{"formula": "Zr substituting for Ni at the Σ5 (210)[001] symmetric tilt grain boundary in CsCl-type NiAl", "case": "one Zr atom per 0.37 nm² of boundary, pulled along its normal at 0 K with the lateral lattice held, 88-site bicrystal 5.7 Å across at its narrowest with boundaries 14 Å apart", "xc": "DFT-PBEsol", "remark": "not checked against measurements", "last normal stress before it first gives way [GPa]": 9.5}
{"formula": "Ge(111) with a monolayer of H (one on each outermost Ge atom)", "case": "etch step (*Ge)2GeCl2 + HCl(g) → (*Ge)GeCl3 + *GeH (HCl breaking the Ge-Ge back bond; once the site has reacted with 1 HCl), in-plane cell area of 1.25 nm²", "xc": "HSE06-D3(BJ)//r²SCAN+rVV10", "remark": "its k-points omit Γ, so the gap may be too wide", "calculated thin-slab energy gap before the reaction step, taking surface states into account [eV]": 1.87, "highest occupied level of the slab relative to the vacuum level before reaction [eV]": -5.40, "E_LUMO − E_vac of the slab before reaction [eV]": -3.53, "calculated thin-slab band gap including surface states at the transition state [eV]": 1.02, "calculated band gap of the thin slab with adsorbed products, including surface states [eV]": 1.43}
{"formula": "hydroxylated α-Al2O3(1-102) surface with 4.1 terminal and 4.1 bridging OH groups per nm²", "case": "surface O atom (bonded to 2 H and Al; accepting an H bond from O, donating an H bond to S; 0.1 Å above the adsorbate-free surface's top heavy atom) beside reacted EtSH (split into C2H5S (on Al) and H (on O)), 0.82 nm⁻² coverage", "xc": "PBEsol ΔSCF on r²SCAN+rVV10 geometries", "remark": "its lab check passed, but had no case like this; other products may be lower", "O 1s core ionization energy (relative to the vacuum level of the surface with no adsorbate, calibrated using one experimental peak) [eV]": 538.58, "O 1s chemical shift referenced to the substrate's own O 1s line [eV]": 2.71}
{"formula": "polar orthorhombic (Pca21) HfO2 with Ti on 12.5% of the cation sites", "case": "clamped to the polar phase's (001) plane at 0% biaxial strain, in its own lowest orientation, one quasi-random Hf28Ti4O64 cell", "xc": "r²SCAN+rVV10", "remark": "not checked against measurements", "energy relative to the polar orthorhombic Pca2_1 film [meV per formula unit]": 0.0}